## In-Zn-O in the amorphous phase (In:Zn at. ratio 1:1), O atom (bonded to 4 In; 2.99 Å from the defect) at an O vacancy holding two H (charge 0; as two H on metals; the missing O was bonded to 4 In; nearest metals In at 2.1 Å, In at 2.1 Å, In at 2.3 Å, In at 2.5 Å and In at 3.5 Å)
LAK on r²SCAN geometries results
remark: such values missed their lab check; a learned potential made the glass; includes a lasting rearrangement of the glass
¹⁷O quadrupolar coupling constant C_Q: 1.58 MHz

## amorphous In-Ga-Zn oxide (In:Ga:Zn = 1:3:6), H atom (neighbours Ga at 1.57 Å (which has 3 O), In at 2.44 Å (5 O); nearest O at 2.53 and 2.70 Å) at interstitial H (charge -1; as H on metal; nearest metals Ga at 1.6 Å, In at 2.4 Å, Zn at 2.9 Å, Ga at 2.9 Å and Ga at 3.0 Å)
LAK on r²SCAN geometries results
remark: such values missed their lab check, which had only other elements; a learned potential made the glass; usually not the lowest form at this charge
²H quadrupole coupling C_Q (eQV_zz/h): 0.080 MHz
η (EFG): 0.05

## cubic diamond (carbon), Cu_C, net spin 2 μB at charge +1 and 3 μB at charge 0
HSE06 results
remark: the spin is unsure; such values missed their lab check
PL FWHM (0 K, electron capture, initial charge +1): 0.20 eV
emission bandwidth at 0 K for hole capture by a center of charge 0: 0.20 eV

## amorphous indium gallium zinc oxide with an atomic ratio of In:Ga:Zn = 3:1:1, In atom (bonded to 5 O at 2.06 to 2.35 Å), defect-free, quenched sample 2
HSE06 on r²SCAN geometries results
remark: such values missed their lab check, which had only other elements; a learned potential made the glass
quadrupole coupling constant C_Q of ¹¹⁵In: -280 MHz

## O-vacancy defect near the interface of an amorphous Al2O3 film on amorphous InGa3Zn2O8, 5.0 Å into the amorphous InGa3Zn2O8 from interface 2, at a site bonded to 2 Ga + 2 Zn
r²SCAN results
remark: one site in one model; one charge is only metastable; the glass itself may hold the carrier; not converged with the cell's size; a lower structure may be missing; the same calculation in HSE06 missed its lab check
ε(+2/+1) − E_VBM, a-InGa3Zn2O8: 2.28 eV
ε(+2/0) − E_VBM, a-InGa3Zn2O8: 1.93 eV

## amorphous indium gallium zinc oxide with an atomic ratio of In:Ga:Zn = 10:1:1, Zn atom (neighbours O at 1.90, 1.96, 2.00, 2.14 and 2.46 Å; nearest metal In at 2.90 Å), defect-free, quenched sample 1
HSE06 ΔSCF on r²SCAN geometries results
remark: not checked against measurements; a learned potential made the glass
core-electron binding energy shift ΔCEBE of Zn 2p from the Zn mean in the defect-free film: -0.20 eV

## cubic metallic silver (Fm-3m, No. 225), in shear on (110) along [1-10], other stresses relaxed
RPBE results
remark: the same calculation in r2SCAN missed its lab check; so low a stress is rough, and there may be a later peak
ideal shear strength τ_max (first peak of true stress vs. strain): 1.13 GPa

## fluorinated monoclinic ZrO2(-111) surface at a F coverage of 18.0 nm⁻², reaction Zr* + 4 F* + Sn(acac)2(g) → Zr vacancy + ZrF3(acac)(g) + SnF(acac)(g) at a top Zr atom (originally bonded to already come out onto the surface, 6.4 Å from its site, and has 6 F), in a rebuilt form of the surface, 1.33 nm² cell
ωB97M-V//r²SCAN+rVV10 results
remark: r2SCAN+rVV10 missed its lab check on which materials etch; the surface has many rebuilt forms, and lower ones may exist; the surface is metastable, as it has a lower form
overall reaction energy per atom removed: 2.09 eV

## zinc blende Si0.5Ge0.5, Hg_Si, an ordered alloy, net spin 3 μB at charge +1 and 2 μB at charge 0
HISS + one-dimensional multiphonon theory with HSE06 coupling results
remark: the spin is unsure; from an extrapolated curve; such values missed their lab check badly, and real capture can be far faster
direct NMP hole capture cross section, 300 K, charge state 0: 3.2e-14 cm²

## In-Ga-O in the amorphous phase (In:Ga at. ratio 1:1), In atom (bonded to 6 O; 2.80 Å from the defect) at an O vacancy holding one H (charge -1; as H on metal; the missing O was bonded to 3 In and 1 Ga; nearest metals Ga at 1.7 Å, In at 1.8 Å, In at 2.5 Å, Ga at 3.6 Å and Ga at 3.7 Å)
LAK on r²SCAN geometries results
remark: such values missed their lab check, which had only other elements; a learned potential made the glass; metals trap two of the electrons, and in HSE06 such forms are almost never as stable as charge +1
quadrupole coupling constant C_Q of ¹¹⁵In: -176 MHz

## ScOsGe (P-62m), r2SCAN structure
LAK results
specific Sharvin conductance, (0001) plane: 0.370 ×10¹⁵ S/m²
specific Sharvin conductance, (10-10) plane: 0.0658 ×10¹⁵ S/m²
specific Sharvin conductance, (11-20) plane: 0.0661 ×10¹⁵ S/m²
specific Sharvin conductance, (10-11) plane: 0.322 ×10¹⁵ S/m²

## Σ9 (114)[1-10] symmetric tilt grain boundary in CsCl-type RhAl
r²SCAN results
remark: not checked against measurements
ideal work of separation: 3.68 J m-2